DFT results

According to r2SCAN+rVV10 and r2SCAN, Ge2P2S6 (Pc, #7) has an electron Frohlich coupling of 1.70, an electron polaron binding of 43 meV, an electron polaron mass of 1.1 m_e, a hole Frohlich coupling of 2.43, a hole polaron binding of 62 meV and a hole polaron mass of 2.5 m_e.

At the r2SCAN level, Ti2O(PO4)2·2H2O (P-1, #2) shows an electron Frohlich coupling of 8.11, a hole Frohlich coupling of 5.10, a hole polaron binding of 483 meV and a mean longitudinal polar phonon of 88 meV.

According to r2SCAN+rVV10 and r2SCAN, SiSeS (C2/m) has an electron Frohlich coupling of 0.637, an electron polaron binding of 39 meV, an electron polaron mass of 0.94 m_e, a hole Frohlich coupling of 0.784, a hole polaron binding of 48 meV and a hole polaron mass of 1.7 m_e.

According to r2SCAN, CdBe2Se3 (Fdd2) has an electron Frohlich coupling of 0.517, an electron polaron binding of 21 meV, an electron polaron mass of 0.25 m_e, a hole Frohlich coupling of 0.910, a hole polaron binding of 37 meV and a mean longitudinal polar phonon of 40 meV.

At the r2SCAN+rVV10 and r2SCAN level, SrAg2Se2 (P-3m1, #164) shows an electron Frohlich coupling of 0.621, an electron polaron binding of 13 meV, an electron polaron mass of 0.15 m_e, a hole Frohlich coupling of 1.26, a hole polaron binding of 27 meV and a hole polaron mass of 0.78 m_e.

According to r2SCAN, Ta2O5 (Cm) has an electron Frohlich coupling of 4.16, an electron polaron binding of 329 meV, an electron polaron mass of 8.1 m_e, a hole Frohlich coupling of 3.91, a hole polaron binding of 305 meV and a hole polaron mass of 6.4 m_e.

At the r2SCAN+rVV10 and r2SCAN level, Ba5Bi3F (I4/mcm) shows an electron Frohlich coupling of 1.10, an electron polaron binding of 15 meV, an electron polaron mass of 0.39 m_e, a hole Frohlich coupling of 1.26, a hole polaron binding of 17 meV and a hole polaron mass of 0.59 m_e.

At the r2SCAN+rVV10 and r2SCAN level, C4H8N2O6U (C2/c, #15) shows an electron Frohlich coupling of 15.6, a hole Frohlich coupling of 7.27 and a mean longitudinal polar phonon of 44 meV.

According to r2SCAN, CdUO4 (cadmium uranate) (R-3m, #166) has an electron Frohlich coupling of 3.62, an electron polaron binding of 251 meV, a hole Frohlich coupling of 2.16, a hole polaron binding of 146 meV, a hole polaron mass of 2.6 m_e and a mean longitudinal polar phonon of 65 meV.

According to r2SCAN, MgIn2S4 (magnesium indium sulfide) (Fd-3m, #227) has an electron Frohlich coupling of 1.04, an electron polaron binding of 43 meV, an electron polaron mass of 0.48 m_e and a mean longitudinal polar phonon of 41 meV.

At the r2SCAN+rVV10 and r2SCAN level, Cs2NaHoCl6 (Fm-3m, #225) shows an electron Frohlich coupling of 7.14, a hole Frohlich coupling of 9.58 and a mean longitudinal polar phonon of 21 meV.

At the r2SCAN+rVV10 and r2SCAN level, Ba4PdP2 (I-42d, #122) shows an electron Frohlich coupling of 0.994, an electron polaron binding of 23 meV, an electron polaron mass of 0.44 m_e, a hole Frohlich coupling of 0.803, a hole polaron binding of 19 meV and a hole polaron mass of 0.33 m_e.